Calculated properties

r²SCAN predicts that BaSrLa$_2$O$_4$ (P4/mmm, #123) has a difference in %R between polarizations (λ = 633 nm) of 7 points and an a* minus b* in the CIE L*a*b* colour space of 14.
r²SCAN predicts that Ca3YCu4O8 (I4/mmm) has a difference in %R between polarizations (λ = 633 nm) of 40 points, an avg. imaginary dielectric constant from band-to-band transitions (800–2500 nm) of 11.8, a ⟨σ$_{abs}$⟩/V over the 700–1350 nm band for a small sphere in H₂O of 14.5 μm² per μm³ and a ⟨σ$_{abs}$⟩/V over the 400–700 nm band for a small sphere in H₂O of 21.5 μm² per μm³.